| Crystal | Space group | Case | Functional | Remark | Result |
|---|---|---|---|---|---|
| PdPbF6 | R-3 | O substituting for F, 1 in 24 | DFT-HSE06 | doubtful | calculated widest gap near the Fermi level 2.934 eV |
| Sr3CaHf4O12 | Pm | S substituting for O (site 2 of 8), 1 in 24 | DFT-r2SCAN | - | lattice constant a 5.728 Å; lattice constant b 8.387 Å; lattice constant c 5.760 Å; mean distance from the doped site to its 2 nearest neighbours 2.435 Å; change in volume per atom 3.062 % |